Calculations on the P21/c monoclinic phase of HfO₂ with La dopants at 12.5% of cation sites and charge-neutralizing O vacancies at 3.12% of sites (Hf₂₈La₄O₆₂ SQS supercell, one configuration, matched to the polar phase's (111) plane at +2% biaxial strain, own lowest-energy orientation) with HSE06 on r²SCAN+rVV10 geometries (remark: not checked against measurements) yield a calculated band gap (counting any defect levels) of 5.4 eV.
With HSE06 hybrid DFT, we obtain for near-interfacial oxygen vacancy in the Al₂O₃/Si(001) system (depth 0.2 Å in a-Al₂O₃ from interface 1, top Si(001) face/Al₂O₃, site bound to 2 Si and 1 Al) (remark: one site in one model) an integrated spin density in charge state 0 of 0.00 μB and a shortest Si–Si internuclear distance across the vacancy with defect charge q = 0 of 2.46 Å.
Calculations on a Zn atom (bonded to 4 O at 1.88 to 2.11 Å) in amorphous InGaZnO₄ cooled from the melt at 3 K/ps (sample 3, generated by quenching, no defect introduced) with HSE06 on r²SCAN geometries (remark: such values missed their lab check; a learned potential made the glass) yield a ⁶⁷Zn quadrupolar coupling constant C_Q of 27.6 MHz.
Calculations on Mo on S's site in free-standing monolayer 2H-WS2 with r²SCAN+rVV10 (remark: a lower bound, as the guest's own compounds aren't counted; not checked against measurements) yield an energy of formation when neutral, tungsten-rich, taking molybdenum from its bcc crystal of 4.28 eV and an energy of formation when neutral, sulfur-rich, taking molybdenum from its bcc crystal of 5.56 eV.
With r²SCAN + a Boltzmann size-effect model, we obtain for S phase (Al₂CuMg) ((101) single crystal, in-plane transport perpendicular to [101̄], fully diffuse surface scattering (p = 0)) (remark: not checked against measurements; its bulk resistivity comes from a calculation that missed its lab check) a resistivity of a 5 nm wide square wire at 295 K of 35.9 μΩ·cm, a resistivity of a 10 nm wide square wire at 295 K of 23.1 μΩ·cm and a resistivity of a 20 nm wide square wire at 295 K of 16.0 μΩ·cm.
With ωB97M-V//ωB97X-D3(BJ), we obtain for gaseous (CH3)2NCHCH2OH (remark: not checked against measurements) an EA (adiabatic) of 0.25 eV.
Calculations on a lattice N atom given an initial recoil energy in aluminum nitride (AlN) in P6₃mc, #186 (wurtzite, PKA bonded to 4 Al, 192-atom supercell at 0 K, recoil direction [0.45 -1 0.55 0.56], 32° from the direction to a bonded neighbor, impact parameter 1.0 Å with the Al atom 1.6 Å ahead, single trajectory at a PKA energy of 22.6 eV) with r²SCAN molecular dynamics yield a number of Al lattice sites left unoccupied of 0.00, a number of N lattice sites left unoccupied of 1, a final count of defect atoms (interstitials + shifted atoms + antisites) of 2, a N_repl (same-species replacements) of 0.00 and a final distance of the primary recoil atom from its original lattice site of 3.7 Å.
With r²SCAN on HSE06 geometries, we obtain for In-site Ge complexed with O-site N in c-indium sesquioxide (charge +1, spin 1/2, on the In site with 6 O at a mean 2.18 Å, about C1 symmetry, nucleus: In with 6 O at 2.12 to 2.29 Å, 4.06 Å from the atom with the most spin) (remark: this charge is never the stable one) a Voronoi atomic spin population ρ of -0.001 electrons.
With transition-state theory on optB88-vdW//r²SCAN+rVV10 (no better than guessing on published processes), we obtain for the initial uptake of tetrakis(dimethylamido)hafnium after the inhibitor butanethiol (100 Pa; a layer with a one-molecule gap in each cell wherever it stays) on TiN(111), with a full layer of O in the places of the next N, and H on one O in three versus amorphous HfO2 with 6.7 OH per nm² (precursor at 10 Pa) (remark: r2SCAN+rVV10 missed its lab check on sticking probabilities; first steps on ideal surfaces, not a film's selectivity; one patch of a glass that a learned potential made; this approach missed its lab check on selectivity; uptake on HfO2 is rough; uptake on oxidised TiN is rough) a base-10 logarithm of the oxidized-TiN-to-HfO₂ uptake rate ratio at 150 °C of 0.0, a base-10 logarithm of the oxidized-TiN-to-HfO₂ uptake rate ratio at 250 °C of 0.0 and a base-10 logarithm of the oxidized-TiN-to-HfO₂ uptake rate ratio at 350 °C of 0.4.
With r²SCAN on r²SCAN+rVV10 geometries, we obtain for a surface Si atom (bonded to H, 2 Si and 4 Ti; level with the adsorbate-free surface's top heavy atom) beside reacted PH3 (split into PH2 (on Si and Ti) and H (on Si and Ti)) on bare TiSi₂ (001) substrate (C54 phase) (adsorbate coverage of 0.64 per nm²) (remark: the thin slab distorts; the surface is metastable, as it has a lower form; other products may be lower) a net Bader charge of the silicon atom in the ground state of -0.04 e and a QTAIM charge of Si in the presence of the core hole, including the hole's charge of -0.71 e.
With rev-vdW-DF2, we obtain for the loss of one Cl atom from adsorbed Al(CH₃)ClF to the Al/Rh-terminated RhAl(110) surface, leaving Al(CH₃)F* and Cl* (remark: this method missed its lab check) a forward barrier E_a,fwd, referenced to the adsorbed reactant of 0.18 eV and a transition-state energy referenced to the vapor-phase reactant of -1.71 eV.
Calculations on an isolated system of one neutral boron atom and one neutral niobium atom (head-on impact, CM-frame energies, lowest electronic state obtained) with scalar-relativistic CCSD(T) (remark: not checked against measurements) yield a r_min(E = 1 eV) of 1.416 Å, a r_min(E = 3 eV) of 1.350 Å, a r_min(E = 10 eV) of 1.214 Å, a r_min(E = 30 eV) of 1.025 Å, a r_min(E = 100 eV) of 0.793 Å and a r_min(E = 300 eV) of 0.578 Å.
With LAK on r²SCAN geometries, we obtain for an In atom (bonded to 5 O; 2.80 Å from the defect) at interstitial H (charge +1; as a hydroxyl; nearest metals In at 2.5 Å, In at 2.6 Å, In at 2.8 Å, In at 2.9 Å and In at 2.9 Å) in amorphous In-Ga-Zn-O (In:Ga:Zn = 10:1:1) (remark: such values missed their lab check, which had only other elements; a learned potential made the glass; the structure isn't a minimum in HSE06; includes a lasting rearrangement of the glass) a ¹¹⁵In quadrupolar coupling constant C_Q of 184 MHz.
Calculations on an inhibitor layer of ethanol (bound by EtOH → C2H5O* + ½ H2) on bare Mo(110) (1.54 nm² cell) with optB88-vdW//r²SCAN+rVV10 (remark: r2SCAN+rVV10 missed its lab check on layers' densities and losses) yield a coverage-dependent reaction energy per added molecule (5.2 to 5.9 molecules per nm²) of -0.75 eV and a coverage-dependent reaction energy per added molecule (5.9 to 6.5 molecules per nm²) of -0.46 eV.
Calculations on a C atom (in C2H5; bonded to 3 H and C) of reacted C2H4 (turned into C2H5 (with H from the slab, on Si)) on Si₀.₅Ge₀.₅(100)-(2×1) with the dangling bond of every dimer atom saturated by one H (adsorbate coverage of 0.82 per nm²) with r²SCAN+rVV10 (remark: one random arrangement of the alloy; other products may be lower) yield a d(C–H) of 1.09 Å, a d_C-C of 1.53 Å and a vertical offset Δz from the highest non-H atom of the pre-adsorption surface of 2.6 Å.
With ωB97M(2)//PBE0-D3(BJ), we obtain for the gas-phase reaction cyclo[C(CCH)CHCHCHCHCH] → cyclo[C(CCH)CHCHCCHCH] + H (remark: not checked against measurements) a ΔH_r(T = 298 K) of 476.5 kJ/mol.
With unimolecular rate theory on ωB97M(2)//PBE0-D3(BJ), we obtain for gaseous PtF5 (10 Pa in 100 Pa of N2) (remark: the same calculation in ωB97M-V missed its lab check on main-group rates; spin-orbit coupling is treated only roughly) a log10 of the upper-bound overall first-order rate of one-step unimolecular decomposition in s⁻¹ at 100 °C of -3.5, a log10 of the upper-bound overall first-order rate of one-step unimolecular decomposition in s⁻¹ at 200 °C of -0.2, a log10 of the upper-bound overall first-order rate of one-step unimolecular decomposition in s⁻¹ at 300 °C of 1.8, a log10 of the upper-bound overall first-order rate of one-step unimolecular decomposition in s⁻¹ at 400 °C of 3.2 and a temperature giving an upper bound of 0.01 s⁻¹ on the total first-order rate constant for one-step unimolecular decomposition of 140 °C.
Calculations on O-site C complexed with a vacant O site in hafnium dioxide (HfO₂) in Pca2₁, #29 (at the energy minimum of the migration path) with HSE06 hybrid DFT (remark: a rival form or path lies close; not checked against measurements) yield a lowest eigenvalue of the elastic dipole tensor in charge state 0 (positive for lattice expansion) of -5.4 eV, an intermediate eigenvalue of the elastic dipole tensor in charge state 0 (positive for lattice expansion) of 8.7 eV and a highest principal component of the elastic dipole tensor, P_max (charge state 0, positive for expansion of the host) of 14.3 eV.
Calculations on the reaction HMe-amd* → Me-amd* + H* on Ir(111) (HMe-amd: N,N'-dimethylacetamidine, Me-amd: N,N'-dimethylacetamidinate) with harmonic transition-state theory on rev-vdW-DF2 (remark: this method missed its lab check on barriers) yield a base-10 logarithm of the forward reaction rate constant in s⁻¹ at 200 °C of 8.9, a base-10 logarithm of the forward reaction rate constant in s⁻¹ at 300 °C of 9.8, a base-10 logarithm of the forward reaction rate constant in s⁻¹ at 400 °C of 10.5, a common logarithm of the rate constant of the back reaction in s⁻¹ per site, at 300 °C and unit coverages of 5.9 and a log10 of the reactive sticking coefficient at 300 °C of 0.0.
Calculations on polar orthorhombic (Pca21) ZrO2 ((111) film at -1% biaxial strain) with DFT (PBEsol) (remark: not checked against measurements) yield an a-axis lattice parameter of 5.233 Å, a cell parameter b of 5.032 Å and a c-axis lattice parameter of 5.054 Å.
With transition-state theory on HSE06-D3(BJ)//r²SCAN+rVV10, we obtain for the etch step (*NH)2(*O)Si(OH) + HCl(g) → (*NH)(*O)SiCl(OH) + *NH2 (HCl breaking the Si-N back bond) on amorphous Si2N2O with 1.7 NH2, 3.4 OH and 3.4 NH per nm² (at the Si that starts bonded to O at 1.62, O at 1.66, N at 1.70 and N at 1.73 Å, whose 1.73 Å bond breaks, 1.18 nm² cell) (remark: r2SCAN+rVV10 missed its lab check on barriers; a higher saddle may lie on the way; a proton is already shared or passed in the adsorbed state; its edge-sharing tetrahedra may be unusually reactive; one patch of a glass that a learned potential made; one site of one small amorphous model; the saddle covers only a later part of the step; the surface is metastable, as it has a lower form) a log10 of the elementary-step rate constant in s⁻¹ from the adsorbed state at T = 25 °C of -3.7, a log10 of the elementary-step rate constant in s⁻¹ from the adsorbed state at T = 250 °C of 3.3 and a log10 of the elementary-step rate constant in s⁻¹ from the adsorbed state at T = 600 °C of 7.0.
Calculations on trisilylamine adsorbed on bare TiN(111), ending in Ti (coverage 1.08 per nm², reacted: split into Si3NH7 (on Ti) and 2 × H (on Ti), 2 Si-H bonds opened) with r²SCAN+rVV10 (remark: this method missed its lab check; the slab's magnetism is unchecked; the slab's magnetism is probably much exaggerated; other products may be lower) yield a reactive adsorption energy from the gas (negative if exothermic) of -8.83 eV.
Calculations on PH₂ adsorbed on the Pt(111) surface with optB88-vdW//rev-vdW-DF2 (remark: the same calculation in rev-vdW-DF2 missed its lab check) yield an energy of formation from PH₃(g) and H₂(g) of -1.99 eV.
With PBEsol on r²SCAN geometries, we obtain for Ru diffusion by exchange with a vacancy in zirconium diboride (ZrB₂) in P6/mmm, #191 (on the Zr sublattice, in a pair with one Zr vacancy) (remark: not checked against measurements; may not be converged with the cell's size) a vacancy–solute binding energy, positive for attraction of 0.69 eV.